Calculated properties

Bi2CuO4 (space group P4/ncc) was studied in r2SCAN, where its formation energy equals -1.2 eV/atom.
Sr3Ca3Mn4O14 (space group Cm) was studied in r2SCAN, where its formation energy equals -2.7 eV/atom.